DFT results

Within HSE06, an interstitial Mo atom (Moᵢ) in GaN (charge +3, spin 3/2, about Cs symmetry, nucleus: Ga with 4 N at 1.94 to 1.96 Å, 3.89 Å from the atom with the most spin) is found to have a nuclear quadrupole coupling constant (NQCC) of gallium-69 of 10.7 MHz, a quadrupole asymmetry parameter of 0.36, a Voronoi spin population of the atom of 0.012 electrons, a s-orbital spin population in the atom's PAW sphere of 0.002 electrons, a site-projected net spin of p character (PAW sphere) of 0.004 electrons and a d-orbital spin population in the atom's PAW sphere of 0.004 electrons.
The Be-vacancy pair (Be_{Ga}–V_{Ga}) in β-Ga₂O₃ [No. 12] (charge -1, spin 1/2, on the Ga site with 4 O at a mean 1.84 Å and the Ga site with 6 O at a mean 2.00 Å, about C1 symmetry, nucleus: Ga with 5 O at 1.87 to 1.99 Å, part of the defect, 3.3 Å from the atom with the most spin) was studied in DD-PBE0 on HSE06 geometries (remark: this charge is never the stable one; the ground state is unsure; the sign means little, as η is near 1), where its nuclear quadrupole coupling constant (NQCC) of gallium-69 equals 30.9 MHz.